First-principles data

Formula  Symmetry  System  Theory  Work function [eV]
Ag2Te2O7  Imma  (001) surface  DFT-r2SCAN  6.11
HfAu intermetallic  P4/nmm, No. 129  (001) slab  DFT-r2SCAN  4.69
Co₃BeAl₂ intermetallic  P3̄m1, No. 164  (0001) slab, treated as non-magnetic  DFT-r2SCAN  4.59
scandium hafnium nitride ScHf₉N₁₂  P2/m, No. 10  (001) slab  DFT-r2SCAN  3.48
LaSi2  P4332  (310) surface  DFT-r2SCAN  3.37
(101̄1)-oriented D019 Co₃Pt surface  -  -  DFT-r2SCAN  4.48
lithium chromium nitride LiCr₄N₅  C2/m, No. 12  (101) slab  DFT-r2SCAN  4.18
TiRe₂FeAl₂ intermetallic  C2/m, No. 12  (001) slab  DFT-r2SCAN  4.55
La3N2F2  R-3m  (0001) surface  r²SCAN+D4  2.90
Ta2WRe4Al  I4/mmm  (112) surface  DFT-r2SCAN  4.57
holmium cobalt silicide HoCoSi  Pnma, No. 62  (101) slab  DFT-r2SCAN  2.91
Pd3AuN  Pm-3m  (111) surface  DFT-r2SCAN  5.30
HoScB4  P6/mmm  (10-11) surface  DFT-r2SCAN  3.39
Lu2CuAl3  R-3m  (02-21) surface  DFT-r2SCAN  3.73
(001)-oriented Nb₄MoGe₅Sb₅ surface  P4/n, No. 85  -  DFT-r2SCAN  4.97
(001)-oriented CaSc₂O₃F surface  Cmcm, No. 63  -  DFT-PBEsol  3.26